Simulation summary

PBEsol + Landauer transport predicts that Co substituting for Si at the (011) twin boundary in C54 TiSi2 (0.88 solute atoms per nm², with a the shortest axis and c the longest) (remark: the same calculation in r2SCAN missed its lab check on pure metals' clean boundaries; what a magnetic solute adds depends strongly on the functional; the functionals differ on the solute's moment; may not be converged) has a RA of the spin-up channel alone of 2.25 fΩ m² and a RA_↓ of 2.26 fΩ m². ωB97M-V//ωB97X-D3(BJ) gives gaseous MoCp2(NH2)2 (name: diamidobis(cyclopentadienyl)molybdenum) (remark: not checked against measurements; a ground state's spin is unsure) an EA_ad of 0.52 eV. r2SCAN+rVV10 gives the reaction [C4H10O3P]H* + MoO2Cl2 → [C4H10O3P]MoOCl2(OH)* at a full inhibitor layer of butylphosphonic acid (bound by BuPO3H2 + OH* → PC4H10O3* + H2O; 4.5 per nm²), less one molecule per cell, on hydroxylated monoclinic ZrO2(-111), with 4.5 bridging OH per nm² (1.33 nm² cell) (remark: an unconfirmed saddle; the reference layer relaxed to a lower form) a shorter forming-or-breaking H-O distance at the TS of 1.12 angstrom, a transition-state H-O distance of the reacting pairs, longer of the two of 1.35 angstrom and a reacting Mo-O distance at the transition state of 2.28 angstrom. HSE predicts that the complex formed by Sn replacing Ga and a Ga-site vacancy in IGZO (InGaZnO4) (space group P2/m) (Ga and Zn ordered in rows, charge -1, spin 1/2, about C1 symmetry, nucleus: Ga with 5 O at 1.85 to 2.21 Å, 1.88 Å from the atom with the most spin) (remark: this charge is never the stable one) has an e²qQ/h for ⁶⁹Ga of -13.6 MHz, an asymmetry parameter of the electric-field-gradient (EFG) tensor of 0.23, a spin-up minus spin-down electron count in the atom's Voronoi cell of -0.010 electrons, a s-orbital spin population in the atom's PAW sphere of -0.005 electrons, a Np↑ − Np↓ in the atom's PAW sphere of -0.010 electrons and a Nd↑ − Nd↓ in the atom's PAW sphere of 0.002 electrons. r2SCAN with HSE06 band edges predicts that Mn in an interstitial position in monoclinic hafnium oxide (in the growth that favours it most, with chemical potentials relative to the elements of 0 eV for Mn) (remark: a lower state may be missing; an unsure finite-size correction; not checked against measurements) has an E_f(q = +4, EF = E_VBM) of -7.09 eV and an E_f(q = +3, EF = E_VBM) of -6.61 eV. CCSD(T)//ωB97X-D3(BJ) gives the gas-phase ion-pair formation e⁻ + IrOF → IrO⁺ + F⁻ + e⁻ (remark: not checked against measurements; some of this molecule's thresholds have a large triples correction) a 0 K thermochemical limit for the reaction of 11.44 eV. harmonic transition-state theory on RPBE//rev-vdW-DF2 predicts that the reaction CHCCHCHCHCHO* → CHCCHCCHCHO* + H* on Ru(0001) has a log₁₀ of the forward rate constant kf (s⁻¹) at 200 °C of 10.0, a log₁₀ of the forward rate constant kf (s⁻¹) at 300 °C of 10.6, a log₁₀ of the forward rate constant kf (s⁻¹) at 400 °C of 11.0 and a log10 of the reverse rate coefficient in s⁻¹ per surface site at 300 °C, for unit coverages of the reacting species of 7.2. r2SCAN+rVV10 predicts that β-Si3N4(0001) (6.0 NH2/nm², 6.0 NH/nm²) after uptake of 4.0 HCl/nm² (1.50 nm² cell) (remark: from a provisional projection) has an initial-state average ICOHP of the back bonds to N left unbroken, for surface Si that gains 1 added Cl neighbours of -8.21 eV and a mean ICOHP of the intact Si–N back bonds after modification, for surface Si bonded to 1 added Cl of -8.25 eV. HSE06 at r2SCAN's lattice gives the complex formed by C replacing Si and C replacing Si in low quartz (silica) (charge +1, C1 symmetry, local vibrational mode: the 2nd highest of 5) (remark: its lab check passed, but had no case like this) a harmonic wavenumber ν̃ of 1600 cm^-1. harmonic transition-state theory on r2SCAN+rVV10//rev-vdW-DF2 predicts that the surface step RuCl4* + AlH2* → AlH2Cl* + RuCl3* on the aluminum-terminated (100) face of RuAl (remark: the same calculation in rev-vdW-DF2 missed its lab check on barriers; a bond is so stretched that an adsorbate may be little more than its pieces) has a log10 of the reverse rate coefficient in s⁻¹ per surface site at 300 °C, for unit coverages of the reacting species of 1.0. PBEsol on r2SCAN+rVV10 geometries predicts that a free-standing (101) film of 6 cation layers cut from tetragonal (P42/nmc) HfO2 (indexed on a 3.6 × 3.6 × 5.2 Å cell, bare, doped with 2 Al for Hf and 1 O vacancy per 45 Å² cell, dopants in the outermost cation layer) (remark: the same calculation in r2SCAN+rVV10 missed its lab check; the doped film is only metastable; the doped film is only metastable with the dopants in the middle) has an E(Al in the given layer) − E(Al at the film center) of -0.568 eV per Al. r2SCAN+rVV10 gives B in an interstitial position in aluminum antimonide (AlSb) (space group F-43m) a boron Bader net charge at a total defect charge of 0 of -1.01 e and a boron Bader net charge at a total defect charge of -1 of -1.94 e.